| Formula | Space group | Theory | Hole mass (harmonic mean over directions) [m_e] |
|---|---|---|---|
| GaZn2SbSO5 | P1 | DFT (LDA) | 1.078 |
| NbBiO₄ | Cmc2₁, orthorhombic | HISS | 2.505 |